Calculated properties

hafnium oxide (Pca21), Y_Hf-V_O complex, charge 0, spin 1/2, on the O site with 3 Hf at a mean 2.10 Å, about C1 symmetry, nucleus: O with 3 Hf at 2.07 to 2.16 Å and 1 Y at 3.01 Å, 4.76 Å from the atom with the most spin; PBEsol on HSE06 geometries (remark: the electron may be partly the host's own); isotropic ¹⁷O hyperfine coupling a: -9.11 MHz; axial ¹⁷O hyperfine coupling b (A∥ = a + 2b): -3.08 MHz; net spin on the atom (in its Voronoi cell): 0.042 electrons
sapphire (alumina), Ga_Al-Mg_Al complex, charge +2, spin 3/2, about C1 symmetry, nucleus: O with 3 Al at 1.90 to 1.99 Å, 2.69 Å from the atom with the most spin, the lower in isotropic coupling's size of 2 such; HSE; isotropic ¹⁷O hyperfine coupling a: -18.1 MHz; axial ¹⁷O hyperfine coupling b (A∥ = a + 2b): -40.4 MHz; quadrupole coupling eQVzz/h of ¹⁷O: -12.6 MHz; field-gradient asymmetry η: 0.14; net spin on the atom (in its Voronoi cell): 0.800 electrons; net s spin on the atom (in its PAW sphere): 0.013 electrons